First-principles data

baddeleyite-type hafnium oxide, substitutional F impurity at the O site, charge -1, at a 3-fold site of O, C1 symmetry, atom: the defect's F, with 3 Hf and 2 O as neighbours by DFT (r2SCAN) => on-site force constant (stiffest axis, with all other atoms held) 13.7 eV/Å², on-site force constant (middle axis, with all other atoms held) 8.56 eV/Å², on-site force constant (softest axis, with all other atoms held) 3.29 eV/Å²
α-quartz SiO2 (P3221), B on Si's site next to B on Si's site, charge -1, C1 symmetry, atom: the defect's B with the longer distance to its nearest O, with 4 O as neighbours by DFT (r2SCAN) => on-site force constant (stiffest axis, with all other atoms held) 31.4 eV/Å², on-site force constant (middle axis, with all other atoms held) 28.6 eV/Å², on-site force constant (softest axis, with all other atoms held) 16.4 eV/Å²
α-Al2O3 (R-3c), N on O's site next to N on O's site, charge 0, C1 symmetry, atom: the other of the defect's two N, with 1 N and 3 Al as neighbours by DFT (r2SCAN) => on-site force constant (stiffest axis, with all other atoms held) 31.6 eV/Å², on-site force constant (middle axis, with all other atoms held) 23.2 eV/Å², on-site force constant (softest axis, with all other atoms held) 10.7 eV/Å²
wurtzite gallium nitride (P6₃mc, hexagonal), substitutional F impurity at the N site paired with a substitutional B impurity at the Ga site, charge 0, C3v symmetry, atom: the defect's B, with 1 F and 3 N as neighbours by DFT (r2SCAN) => on-site force constant (stiffest axis, with all other atoms held) 29.3 eV/Å², on-site force constant (middle axis, with all other atoms held) 18.6 eV/Å², on-site force constant (softest axis, with all other atoms held) 17.9 eV/Å²
diamond cubic silicon, Al interstitial defect, charge +1, Td symmetry, atom: the defect's Al, with 10 Si as neighbours by DFT (r2SCAN) => on-site force constant (stiffest axis, with all other atoms held) 8.24 eV/Å², on-site force constant (middle axis, with all other atoms held) 8.19 eV/Å², on-site force constant (softest axis, with all other atoms held) 8.16 eV/Å²
β-silicon nitride, H interstitial defect paired with a N-site vacancy, charge +2, Cs symmetry, atom: the defect's H, with 2 Si as neighbours by DFT (r2SCAN) => on-site force constant (stiffest axis, with all other atoms held) 4.64 eV/Å², on-site force constant (middle axis, with all other atoms held) 4.36 eV/Å², on-site force constant (softest axis, with all other atoms held) 3.02 eV/Å², harmonic zero-point energy with H less that with D 56 meV
4H-silicon carbide (P6₃mc, hexagonal), F interstitial defect, 4H polytype, charge +1, Cs symmetry, atom: the defect's F, with 1 C and 1 Si as neighbours by DFT (r2SCAN) => on-site force constant (stiffest axis, with all other atoms held) 39.5 eV/Å², on-site force constant (middle axis, with all other atoms held) 6.40 eV/Å², on-site force constant (softest axis, with all other atoms held) 1.76 eV/Å²
bixbyite indium oxide (Ia3̄, cubic), substitutional C impurity at the O site paired with a substitutional C impurity at the O site, charge +4, C1 symmetry, atom: the defect's C nearest to O, with 2 O and 1 C as neighbours by DFT (r2SCAN) (remark: further local modes may be missing) => on-site force constant (stiffest axis, with all other atoms held) 61.8 eV/Å², on-site force constant (middle axis, with all other atoms held) 46.5 eV/Å², on-site force constant (softest axis, with all other atoms held) 21.2 eV/Å²
zincblende SiGe (F4̄3m, cubic), H interstitial defect paired with a substitutional Sn impurity at the Ge site, an ordered alloy, charge -1, C3v symmetry, atom: the defect's H, with 1 Si as neighbours by DFT (r2SCAN) (remark: the cell may be too small) => on-site force constant (stiffest axis, with all other atoms held) 7.83 eV/Å², on-site force constant (middle axis, with all other atoms held) 2.31 eV/Å², on-site force constant (softest axis, with all other atoms held) 2.28 eV/Å², harmonic zero-point energy with H less that with D 54 meV
monoclinic zirconia, substitutional F impurity at the O site, charge +1, at a 3-fold site of O, C1 symmetry, atom: the defect's F, with 3 Zr and 2 O as neighbours by DFT (r2SCAN) => on-site force constant (stiffest axis, with all other atoms held) 14.5 eV/Å², on-site force constant (middle axis, with all other atoms held) 8.15 eV/Å², on-site force constant (softest axis, with all other atoms held) 2.69 eV/Å²
zinc-blende AlAs (F-43m), O on As's site next to Si on Al's site, charge +1, C3v symmetry, atom: the defect's O, with 3 Al as neighbours by DFT (r2SCAN) => on-site force constant (stiffest axis, with all other atoms held) 11.0 eV/Å², on-site force constant (middle axis, with all other atoms held) 11.0 eV/Å², on-site force constant (softest axis, with all other atoms held) 5.63 eV/Å²